Compound & Space group & System & Theory & Result & measured \\
\hline
MgO & - & +3% shear strain between [001] and [110] & DSH & theoretical smallest direct gap 8.345 eV & unstrained MgO (rock-salt, Fm-3m): band gap 7.8 eV (approximate) \\
KNaCu₂Se₂ & P3̄m1, trigonal & - & DFT-HSE06 & theoretical smallest direct gap 1.217 eV & - \\
InGa2P3 & Cmc21 & +1.2% biaxial strain in the (100) plane & DFT-HSE06 & theoretical smallest direct gap 1.923 eV & - \\
NaLiTa2S4 & P-3m1 & -0.5% biaxial strain in the (0001) plane & DFT-HSE06 & theoretical smallest direct gap 2.054 eV; energy relative to the unstrained cell 0.627 meV/atom; mean in-plane stress, positive in tension -1.229 GPa & - \\